formation of WF₅ and SiCl₃F from WF₆ and SiCl₃ via gas-phase abstraction / PBE0-D3(BJ)//ωB97X-D3(BJ) (remark: the same calculation in ωB97M-V missed its lab check on transition metals' reaction enthalpies; strong spin-orbit coupling is left out) / enthalpy of reaction at 298 K: -128.5 kJ mol⁻¹
gas-phase ligand exchange Rh(cod)Cp + AlCl3 → Rh(cod)Cl + AlCpCl2, cod: 1,5-cyclooctadiene / r2SCAN-D4//ωB97X-D3(BJ) (remark: not checked against measurements) / enthalpy of reaction at 298 K: 124.5 kJ mol⁻¹
the gas-phase ligand exchange VOCl3 + Al(CH3)3 → VO(CH3)Cl2 + Al(CH3)2Cl / PBE0-D3(BJ)//ωB97X-D3(BJ) (remark: not checked against measurements) / enthalpy of reaction at 298 K: -50.6 kJ mol⁻¹
gas-phase reaction Cu(P(CH3)3)Cp → Cu(P(CH3)3) + Cp / optB88-vdW//PBE0-D3(BJ) (remark: not checked against measurements) / reaction enthalpy at 298 K: 330.1 kJ mol⁻¹
gas-phase conversion of RhCl(CO)₂ to Rh(SiH₃)(CO)₂ via silylation by SiH₄ with release of HCl / PW6B95-D3(BJ)//ωB97X-D3(BJ) (remark: not checked against measurements) / enthalpy of reaction at 298 K: 24.8 kJ mol⁻¹
the gas-phase reaction Pt(CH3)2(cod) → Pt(cyclo[CH2CH2CHCHCH2CHCHCH])(CH3) + CH4, cod: 1,5-cyclooctadiene / ωB97M(2)//PBE0-D3(BJ) (remark: not checked against measurements) / reaction enthalpy at 298 K: 111.9 kJ mol⁻¹
gas-phase conversion of Al(CH₃)₂Cl to Al(SiHCl₂)(CH₃)Cl via silylation by SiH₂Cl₂ with release of CH₄ / ωB97M-V//ωB97X-D3(BJ) (remark: not checked against measurements) / enthalpy of reaction at 298 K: 7.9 kJ mol⁻¹ / Δ_rG(100 °C, 1 bar): 13.4 kJ mol⁻¹ / Δ_rG(200 °C, 1 bar): 15.7 kJ mol⁻¹ / Δ_rG(300 °C, 1 bar): 18.2 kJ mol⁻¹ / Δ_rG(400 °C, 1 bar): 20.9 kJ mol⁻¹
the gas-phase ligand exchange Ti(CH3)Cl3 + Si2H6 → TiHCl3 + CH3SiH2SiH3 / PBE0-D3(BJ)//ωB97X-D3(BJ) (remark: not checked against measurements) / enthalpy of reaction at 298 K: 22.7 kJ mol⁻¹
gas-phase reaction SiPh(OMe)3 + H2O → SiPh(OH)(OMe)2 + MeOH / ωB97M(2)//PBE0-D3(BJ) (remark: not checked against measurements) / reaction enthalpy at 298 K: 4.2 kJ mol⁻¹
the gas-phase reaction Ni(Me-amd)2 → Ni(Me-amd)(CH3) + CH3NCNCH3, Me-amd: N,N'-dimethylacetamidinate / RPBE//PBE0-D3(BJ) (remark: not checked against measurements; a ground state's spin is unsure) / reaction enthalpy at 298 K: 192.4 kJ mol⁻¹
gas-phase reaction Ru(C2H5)Cp(CO)2 + SiH(NH2)3 → RuH(C2H5)(CO)2 + Si(NH2)3(cyclo[CHCHCHCHCH]), second reactant: a molecular model of a hydride on nitride; surface modeled: silicon nitride / PBE0-D3(BJ)//ωB97X-D3(BJ) (ωB97X-V for some structures) (remark: not checked against measurements) / enthalpy of reaction at 298 K: 158.0 kJ mol⁻¹
gas-phase reaction MoH2(EtCp)2 → MoH(EtCp)2 + H / ωB97M-V//PBE0-D3(BJ) (remark: not checked against measurements) / reaction enthalpy at 298 K: 275.0 kJ mol⁻¹